DFT results

1. Sb substituting for Si at the coincidence interface of tetragonal WSi2(110) with N-terminated TiN(111), one solute atom per 0.71 nm², matched at 4:9 surface cells, rotated by 0.2°, TiN strained by 1.2% and 0.4%: r2SCAN (remark: not checked against measurements; an idealized interface, with no sites tried inside the TiN; the fracture surfaces are metastable) FS segregation energy on the TiN side of the fracture with respect to substitutional solute in bulk WSi2 (negative favors segregation) -2.06 eV
2. Al substituting for Si at the tetragonal WSi2(110)/Ta-terminated WC-type TaN(0001) coincidence interface, one solute atom per 0.71 nm², with TaN strained 3.1% and 2.3% to fit a 4:9 surface-cell match at 0.2° rotation: r2SCAN (remark: not checked against measurements; an idealized interface, with no sites tried inside the TaN; the host has moments that may be an artifact; the conductor would break within itself first) E_seg,FS (substitutional site in bulk WSi2, solute on the WSi2 fracture surface, negative if favourable) -0.10 eV